Computed values

Q: What does r²SCAN+rVV10 give for GaBAsP (R3m) (uniaxial strain ∥ [1-100]: +1.5%)?
A: The mean transverse strain is -0.258 %.

Q: What does DFT-r2SCAN give for the Li-Ni-Hg-Sn compound Li4NiHg2Sn (R3m) (uniaxial strain ∥ [0001]: +0.8%)?
A: The mean transverse strain is -0.157 %.

Task: estimate the DFT-PBEsol result for D022 VNi3 (I4/mmm) (-0.5% uniaxial strain along [001]).
Answer: mean transverse strain 0.173 %

Q: What does DFT-r2SCAN give for TiNbAlC (P-3m1) (-1.5% uniaxial strain along [0001])?
A: The mean transverse strain is 0.356 %.

Task: estimate the DFT-PBEsol result for Zr2PbSiO8 (I-4m2) (uniaxial strain ∥ [001]: +1.6%).
Answer: mean transverse strain -0.541 %

Q: What does DFT-r2SCAN give for CrSi2 (chromium silicide) (P6_422) (uniaxial strain ∥ [0001]: +1.2%)?
A: The mean transverse strain is -0.254 %.

Task: estimate the rev-vdW-DF2 result for Ge2TiSbTe5 (P3m1) (uniaxial strain ∥ [11-20]: -2%).
Answer: mean transverse strain 0.640 %

Task: estimate the DFT-r2SCAN result for ordered Hf0.75Ti0.25O2 (I-42m) (uniaxial strain ∥ [110]: +1.2%).
Answer: mean transverse strain -0.638 %

Q: What does PBE+D3(BJ) give for ordered InTe0.5Se0.25S0.25 (P3m1) (uniaxial strain ∥ [11-20]: +1%)?
A: The mean transverse strain is -0.307 %.

Q: What does DFT-PBEsol give for Hg5SSe4 (R3m) (+1% uniaxial strain along [0001])?
A: The mean transverse strain is -0.315 %.

Q: What does DFT-PBEsol give for La3FeAl2O9 (lanthanum iron aluminum oxide) (P4/mmm) (uniaxial strain ∥ [001]: +1%)?
A: The mean transverse strain is -0.252 %.

Task: estimate the DFT-PBE result for PdHfO3 (palladium hafnium oxide) (R-3) (uniaxial strain ∥ [0001]: +3%).
Answer: mean transverse strain -0.828 %

Task: estimate the DFT (LDA) result for TiSnS4 (titanium tin sulfide) (I-4) (uniaxial strain ∥ [001]: -3%).
Answer: mean transverse strain 1.641 %

Task: estimate the DFT-PBE result for InGaSb2 (P3m1) (+2% uniaxial strain along [1-100]).
Answer: mean transverse strain -0.460 %

Q: What does DFT-PBE give for Hf2W2C3 (hafnium tungsten carbide) (R-3m) (uniaxial strain ∥ [0001]: +1.5%)?
A: The mean transverse strain is -0.303 %.

Task: estimate the DFT-PBEsol result for Sn5Ge3Si4 (P3m1) (uniaxial strain ∥ [1-100]: -4.5%).
Answer: mean transverse strain 1.204 %